Hf-V-Rh compound Hf<sub>3</sub>VRh<sub>4</sub> (space group #139) by HSE06 hybrid DFT => magnetic moment 0.4 μB per atom
V-Ni compound VNi (space group #141) by PBEsol+SOC (remark: doubtful: it includes the strain energy of another functional's geometry) => ΔE relative to the CsCl-type structure -101.0 meV/atom
Ti-Nb compound TiNb<sub>4</sub> (space group #12) by PET-OMat-S (machine-learned potential) => volume per atom 18 Å^3/atom
ordered Ge<sub>0.125</sub>Si<sub>0.875</sub> (space group #8) by DFT-LDA (remark: doubtful) => conduction-band effective mass 0.26 mₑ
Mg5HgO6 (space group C2/m) by r2SCAN meta-GGA => E<sub>form</sub> -2.5 eV atom⁻¹
Ta4SeS11 (space group Pm), -1% biaxial strain in the (010) plane by r²SCAN+D3(BJ) => length of lattice vector a 9.374 Å, lattice parameter b 3.403 Å, unit-cell parameter c 9.724 Å, mass density 6.467 g cm⁻³, nearest-neighbor distance averaged over all atoms 2.461 Å, shortest Se–neighbor distance in the first coordination shell 2.431 Å
Mg4ZnS5 (space group R3m) by AK13 => hole effective mass (harmonic mean over directions) 0.853 mₑ
ordered MnHgS<sub>1.5</sub>Te<sub>0.5</sub> (space group #47) by HSE06 hybrid DFT (remark: not the ground state) => computed band-gap energy 0.0 eV
tungsten arsenide WAs (space group #63), -3% biaxial strain in the (001) plane by DFT (PBEsol) => computed band-gap energy 0.0 eV
C6H5NO2 (space group P-1), at 1 GPa by M06-SX => computed band-gap energy 4.8 eV
PbCdSeTe (space group P-4m2) by DFT-LDA => E<sub>form</sub> -0.2 eV atom⁻¹
Zr2FeAl3 (space group P63/mmc) by r2SCAN meta-GGA (remark: not the ground state; doubtful) => VRH shear modulus G 86.73 GPa, E<sub>Hill</sub> 210.2 GPa, elastic tensor component C<sub>11</sub> 235.7 GPa, elastic tensor component C<sub>12</sub> 66.74 GPa, elastic tensor component C<sub>13</sub> 60.95 GPa, elastic tensor component C<sub>33</sub> 246.1 GPa